Computed values

With r²SCAN+rVV10, we obtain for the rhenium gallium silicide ReGaSi (Cmcm) a ρ_calc of 11.67 g/cm³ and an E_coh of 5.58 eV per atom. Calculations on Tl2Ag2SiS4 (Ibam) with r²SCAN+rVV10 yield a ρ_calc of 6.23 g/cm³ and an E_coh of 3.65 eV per atom. With DFT-r2SCAN, we obtain for Ba3Ga3Ge2TaO14 (P321) a ρ_calc of 5.75 g/cm³, a signed distance to the hull of all other phases (positive above) of -22 meV atom⁻¹ and an E_coh of 5.64 eV per atom. Calculations on the barium tin telluride Ba2Sn2Te3 (P-3m1) with vdW-DF3-opt2 yield a ρ_calc of 4.97 g/cm³ and a DOS(EF) of 0.076 per eV per atom. With r²SCAN+rVV10, we obtain for intermetallic PrNiBi (F-43m) a ρ_calc of 9.41 g/cm³ and a signed distance to the hull of all other phases (positive above) of 83 meV atom⁻¹. With DFT-r2SCAN, we obtain for the cadmium tin fluoride CdSnF6 (R-3) a ρ_calc of 4.76 g/cm³ and a signed distance to the hull of all other phases (positive above) of -71 meV atom⁻¹. Calculations on Y4CdCl12 (C2/m) with r²SCAN+rVV10 yield a ρ_calc of 3.50 g/cm³, a signed distance to the hull of all other phases (positive above) of 47 meV atom⁻¹ and an E_coh of 4.52 eV per atom. With r²SCAN+rVV10, we obtain for CaSnPBr (R3m) a ρ_calc of 3.95 g/cm³ and an E_coh of 3.88 eV per atom. With r²SCAN+rVV10, we obtain for the tantalum telluride TaTe3 (P21/m) a ρ_calc of 8.28 g/cm³, a signed distance to the hull of all other phases (positive above) of 58 meV atom⁻¹, an E_coh of 4.25 eV per atom and a DOS(EF) of 0.26 per eV per atom. Calculations on the cesium platinum iodide Cs2PtI6 (I4/mmm) with r²SCAN+rVV10 yield a ρ_calc of 5.65 g/cm³, a signed distance to the hull of all other phases (positive above) of 56 meV atom⁻¹ and an E_coh of 2.74 eV per atom. Calculations on NaTiON (Pbcm) with DFT-r2SCAN yield a ρ_calc of 3.27 g/cm³, a signed distance to the hull of all other phases (positive above) of 15 meV atom⁻¹ and an E_coh of 5.41 eV per atom. With DFT-r2SCAN, we obtain for intermetallic Li2MgIr (P-43m) a ρ_calc of 6.57 g/cm³, a signed distance to the hull of all other phases (positive above) of 122 meV atom⁻¹, an E_coh of 3.15 eV per atom and a DOS(EF) of 0.32 per eV per atom.